HSE06 predicts that Ge3Pb5 (Fmm2) has a calculated energy gap of 0.00 eV.

LDA gives La$_6$GeTe$_3$S$_2$ (C2/m) a calculated energy gap of 0.00 eV.

PBEsol gives AlCuV (P4/nmm) a volume per atom of 13.1 Å^3/atom.

HSE06 gives Ge$_6$SSe$_4$Te (Cm) (at 4.5 GPa) a calculated energy gap of 0.39 eV.